Calculated properties

We ran r2SCAN on the Al2O3–crystalline TiVN2 interface, with 7 O/nm² at the interface (remark: a learned potential made the glass) and found that its electrode work function (WF) after interface cleavage is 6.224 eV.

We ran r2SCAN on largely disordered Zr3Ca on amorphous ZrO2 (remark: a learned potential made the glass) and found that its electrode work function (WF) after interface cleavage is 3.234 eV and its rigid work of separation is 4.410 J/m2.

We ran r2SCAN on the HfO2–crystalline IrZn interface, with 7 O/nm² at the interface (remark: a learned potential made the glass) and found that its electrode work function (WF) after interface cleavage is 5.100 eV and its rigid work of separation is 2.758 J/m2.

When the ZrO2–NbV interface is calculated with r2SCAN (remark: a learned potential made the glass), the electrode work function (WF) after interface cleavage is 3.900 eV and the rigid work of separation is 3.772 J/m2.

We ran r2SCAN on the ZrO2–Ta3Mg interface (remark: a learned potential made the glass) and found that its electrode work function (WF) after interface cleavage is 3.569 eV and its rigid work of separation is 2.536 J/m2.

When largely disordered Ca3Mo on amorphous HfSiO4 with 7 O/nm² between them is calculated with r2SCAN (remark: a learned potential made the glass), the electrode work function (WF) after interface cleavage is 2.763 eV.

We ran r2SCAN on crystalline HfRe on amorphous ZrO2 with 7 O/nm² between them (remark: a learned potential made the glass) and found that its electrode work function (WF) after interface cleavage is 4.390 eV and its rigid work of separation is 4.385 J/m2.

When the Al2O3–GaPt interface is calculated with r2SCAN (remark: a learned potential made the glass), the electrode work function (WF) after interface cleavage is 4.491 eV and the rigid work of separation is 1.107 J/m2.

We ran r2SCAN on the HfSiO4–Zr3Rh interface (remark: a learned potential made the glass) and found that its electrode work function (WF) after interface cleavage is 3.283 eV and its rigid work of separation is 2.624 J/m2.

We ran r2SCAN on the HfSiO4–largely disordered Zn3Ti interface, with 2 O/nm² at the interface (remark: a learned potential made the glass) and found that its electrode work function (WF) after interface cleavage is 4.201 eV and its rigid work of separation is 1.644 J/m2.

When largely disordered Ru3Lu on amorphous HfO2 is calculated with r2SCAN (remark: a learned potential made the glass), the electrode work function (WF) after interface cleavage is 3.430 eV and the rigid work of separation is 4.184 J/m2.

When Ti3Ni on amorphous HfO2 is calculated with r2SCAN (remark: a learned potential made the glass), the electrode work function (WF) after interface cleavage is 3.533 eV and the rigid work of separation is 3.800 J/m2.

We ran r2SCAN on the Al2O3–Ti3Ru interface (remark: a learned potential made the glass) and found that its electrode work function (WF) after interface cleavage is 3.549 eV and its rigid work of separation is 3.795 J/m2.

When the ZrO2–crystalline Nb interface, with 2 O/nm² at the interface is calculated with r2SCAN (remark: a learned potential made the glass), the electrode work function (WF) after interface cleavage is 4.572 eV and the rigid work of separation is 3.033 J/m2.

We ran r2SCAN on crystalline TaTiN2 on amorphous HfO2 with 4.5 O/nm² between them (remark: a learned potential made the glass) and found that its electrode work function (WF) after interface cleavage is 6.129 eV.

We ran r2SCAN on the Al2O3–Pt3Al interface (remark: a learned potential made the glass) and found that its electrode work function (WF) after interface cleavage is 4.954 eV and its rigid work of separation is 1.527 J/m2.

We ran r2SCAN on the Al2O3–crystalline Ag3Ru interface, with 2 O/nm² at the interface (remark: a learned potential made the glass) and found that its electrode work function (WF) after interface cleavage is 5.195 eV and its rigid work of separation is 1.896 J/m2.

When the HfSiO4–crystalline Hf3ZrN4 interface, with 4.5 O/nm² at the interface is calculated with r2SCAN (remark: a learned potential made the glass), the electrode work function (WF) after interface cleavage is 4.754 eV.

When crystalline Zn3Ag on amorphous Al2O3 with 2 O/nm² between them is calculated with r2SCAN (remark: a learned potential made the glass), the electrode work function (WF) after interface cleavage is 4.857 eV and the rigid work of separation is 1.754 J/m2.

We ran r2SCAN on the HfO2–AlSr interface (remark: a learned potential made the glass) and found that its electrode work function (WF) after interface cleavage is 2.592 eV and its rigid work of separation is 2.070 J/m2.

We ran r2SCAN on the HfO2–crystalline Sc3Hf interface, with 2 O/nm² at the interface (remark: a learned potential made the glass) and found that its electrode work function (WF) after interface cleavage is 3.467 eV and its rigid work of separation is 4.112 J/m2.

We ran r2SCAN on the Al2O3–crystalline TaW interface (remark: a learned potential made the glass) and found that its electrode work function (WF) after interface cleavage is 4.791 eV and its rigid work of separation is 2.854 J/m2.

When the Al2O3–crystalline Mo3Zr interface, with 7 O/nm² at the interface is calculated with r2SCAN (remark: a learned potential made the glass), the electrode work function (WF) after interface cleavage is 4.537 eV and the rigid work of separation is 2.222 J/m2.

We ran r2SCAN on the Al2O3–crystalline CrIr interface (remark: a learned potential made the glass) and found that its electrode work function (WF) after interface cleavage is 4.961 eV and its rigid work of separation is 2.236 J/m2.

We ran r2SCAN on In3Ti on amorphous Al2O3 (remark: a learned potential made the glass) and found that its electrode work function (WF) after interface cleavage is 4.062 eV and its rigid work of separation is 0.603 J/m2.

When the HfO2–crystalline Mg interface is calculated with r2SCAN (remark: a learned potential made the glass), the electrode work function (WF) after interface cleavage is 3.687 eV and the rigid work of separation is 1.635 J/m2.

We ran r2SCAN on the Al2O3–crystalline Ir interface (remark: a learned potential made the glass) and found that its electrode work function (WF) after interface cleavage is 5.530 eV and its rigid work of separation is 1.315 J/m2.

We ran r2SCAN on the ZrO2–CdLu interface (remark: a learned potential made the glass) and found that its electrode work function (WF) after interface cleavage is 3.247 eV and its rigid work of separation is 3.501 J/m2.

We ran r2SCAN on largely disordered Ti3Ni on amorphous HfO2 with 7 O/nm² between them (remark: a learned potential made the glass) and found that its electrode work function (WF) after interface cleavage is 3.794 eV.

We ran r2SCAN on crystalline Nb3TiN4 on amorphous HfO2 with 4.5 O/nm² between them (remark: a learned potential made the glass) and found that its electrode work function (WF) after interface cleavage is 6.369 eV.

We ran r2SCAN on the ZrO2–crystalline Mo3ZrC4 interface (remark: a learned potential made the glass) and found that its electrode work function (WF) after interface cleavage is 3.563 eV and its rigid work of separation is 1.586 J/m2.

We ran r2SCAN on the Al2O3–crystalline ScTaN2 interface, with 7 O/nm² at the interface (remark: a learned potential made the glass) and found that its electrode work function (WF) after interface cleavage is 4.317 eV.